DFT results

magnesium oxide, V<sub>Mg</sub>-H<sub>i</sub> associate, charge 0, spin 1/2, about C4v symmetry, nucleus: O with 5 Mg at 2.14 to 2.23 Å, with the most spin by HSE06 hybrid DFT (remark: HSE06, which gave the structure, may spread the hole too far) → ¹⁷O hyperfine coupling (A<sub>xx</sub> + A<sub>yy</sub> + A<sub>zz</sub>)/3 -46.1 MHz, axial component of the ¹⁷O hyperfine tensor, (A∥ − A<sub>iso</sub>)/2 -115 MHz, ¹⁷O NQCC -14.6 MHz, EFG asymmetry parameter η 0.00, Voronoi spin population of the atom 0.778 electrons, spin-up minus spin-down s occupation in the atom's PAW sphere 0.012 electrons
otherwise clean Ge(001)-2×1, strained by −1.5% in its plane, reaction SiH2* → SiH* + H* (decomposition of an adsorbed fragment; the group's H moves to a surface Ge atom that is two bonds from its site) bridging the two atoms of one dimer (Ge and Ge), 2.48 nm² cell by rev-vdW-DF2//r2SCAN+rVV10 (remark: not checked against measurements) → reaction energy 0.25 eV
lanthanum-doped wurtzite Al<sub>0.75</sub>Sc<sub>0.25</sub>N (16.7% of cation sites), zero pressure, one Al<sub>28</sub>Sc<sub>12</sub>La<sub>8</sub>N<sub>48</sub> SQS by HSE06 hybrid DFT (remark: the same calculation in r2SCAN+rVV10 missed its lab check) → ε<sub>∞</sub> perpendicular to c 5.30, out-of-plane optical dielectric constant (parallel to c) 5.41
Mo<sub>2</sub>As<sub>3</sub> [C2/m, monoclinic], structure optimized with r2SCAN, axes chosen so that a > c > b by HSE06 hybrid DFT → ρ×λ figure of merit (constant mean free path, from the isotropic average of the conductivity tensor) 44.1 ×10⁻¹⁶ Ω m²
HfF4(100), ligand transfer F* + Si(CH3)4 → CH3* + SiF(CH3)3, which hands CH3 to a top Hf atom (originally bonded to 6 F), 1.52 nm² cell by r2SCAN+rVV10 (remark: not checked against measurements) → binding energy of the reactant on the surface before reaction (negative if bound) -0.59 eV, ΔE (separated reactants → separated products) 0.65 eV, reaction energy to the adsorbed products, referenced to the separated reactants, excluding desorption -0.37 eV, product desorption energy 1.02 eV
amorphous InGaZnO4, O atom (bonded to 1 In, 2 Ga and 1 Zn; 3.80 Å from the defect) at an O vacancy holding one H (charge +1; as H on metal; the missing O was bonded to 1 In, 1 Ga and 1 Zn; nearest metals In at 1.9 Å, Ga at 2.3 Å, Zn at 2.4 Å, In at 2.8 Å and In at 3.4 Å) by LAK on r2SCAN geometries (remark: such values missed their lab check; a learned potential made the glass) → C_Q(¹⁷O) -2.24 MHz
additional molybdenum atom in the amorphous La<sub>2</sub>O<sub>3</sub> matrix, averaged over the lowest-energy site in each cell by HSE06 on r2SCAN geometries (remark: not checked against measurements; a learned potential made the glass; this method may prefer other sites) → transition level ε(+5/+6) measured from the VBM 2.02 eV, transition level ε(+4/+5) measured from the VBM 2.53 eV, transition level ε(+3/+4) measured from the VBM 2.83 eV
monoclinic hafnia [P2<sub>1</sub>/c, monoclinic], C<sub>O</sub>-H<sub>i</sub> associate, O site type: 4 × Hf at mean 2.20 Å, spin polarization 1 μB at q = -2 and 0 μB at q = -3 by r2SCAN meta-GGA (remark: one charge is never the lowest (negative U); the pair isn't bound at some charges; such barriers missed their lab check, and real ones can be far lower) → classical e⁻ capture barrier (CCD curve crossing, q<sub>initial</sub> = -2) 0.41 eV, Marcus barrier for electron capture in charge state -2 0.42 eV
cell of 16 MgO formula units in the NaCl structure with 2 Be substituting for Mg, lowest arrangement found, stress-free, space group Cc, pseudocubic axes a ≤ b ≤ c, single domain at 0 K and fixed strain by DFT (PBEsol) (remark: not checked against measurements; r2SCAN+rVV10 misses the rise in permittivity seen in real (Be,Mg)O films) → effective dielectric constant along the b axis over a ±1 MV/cm field range 10.4, ΔP<sub>b</sub> from 0 to 1 MV/cm (E ∥ b) 0.83 μC cm⁻², charged energy density for a b-axis field of 1 MV/cm 0.41 J/cm³
gas-phase dissociative electron attachment e⁻ + SiCl3(OiPr) → SiCl3⁻ + OiPr by B2GP-PLYP-D3(BJ)//ωB97X-D3(BJ) (remark: not checked against measurements) → E<sub>th</sub> (thermochemical, 0 K) 2.29 eV
the reaction AlH3* → AlH2* + H* on Al/Co-terminated CoAl(110) by RPBE//rev-vdW-DF2 (remark: this method puts whole depositions too far uphill) → reaction energy E<sub>rxn</sub>, non-interacting separate adsorbates -0.16 eV
rock salt AlN with Zn on 16.7% of the cation sites and Si on 16.7% of the cation sites, stress-free, one quasi-random Al32Zn8Si8N48 cell by HSE06 on r2SCAN+rVV10 geometries (remark: this method missed its lab check) → computed band gap (counting any defect levels) 4.25 eV
SiC [P63mc], In on Si's site at the C core of the basal 30° Shockley partial, 4H polytype, Burgers vector 1/3⟨1-100⟩, line along ⟨11-20⟩, glide plane (0001), core structure: glide set, with its core atoms paired along the line, one defect per 12.3 Å of line by HSE06 on r2SCAN geometries (remark: not checked against measurements) → ground-state charge of the core-segregated defect with E<sub>F</sub> at the middle of the band gap -1 e, most stable charge state in the bulk with the Fermi level at mid-gap -1 e, charge transition level ε(0/-1) at the dislocation core, relative to the bulk VBM 1.03 eV, 0/-1 charge-state transition energy in the bulk crystal, away from the dislocation, referenced to the bulk valence band edge 0.37 eV
gaseous SiClI3, name: chlorotriiodosilane by ωB97M-V//ωB97X-D3(BJ) → cation relaxation energy (E<sub>rearranged</sub> − E<sub>neutral</sub> geometry) -0.45 eV, energy of the relaxed anion relative to the anion at the neutral geometry -1.03 eV
a free-standing (100) film of 8 cation layers cut from tetragonal (P42/nmc) ZrO2, indexed on a 3.6 × 3.6 × 5.2 Å cell, with 3 HCl taken up on each face per 37 Å² cell by one-shot HSE06 on r2SCAN+rVV10 orbitals and geometries (remark: not checked against measurements; rough, as the bare film leaves this phase) → mean HCl uptake energy per molecule, relative to the adsorbate-free film (negative if downhill) -1.110 eV
S-adsorbed Cu(110) (θ = 1.4 S/nm², initially adsorbate-free surface), 0.72 nm² surface cell by r2SCAN+rVV10 → q_Cu from Bader analysis before modification, averaged over surface Cu that will bond to 1 added S -0.01 e, final-state mean Bader charge of surface copper bonded to 1 added S 0.15 e, initial mean bond distance to back-bonded Cu neighbors, intact bonds, for surface Cu that takes up 1 added S 2.484 Å, post-modification average Cu–Cu back-bond distance (unbroken bonds) at surface Cu sites with 1 added S 2.510 Å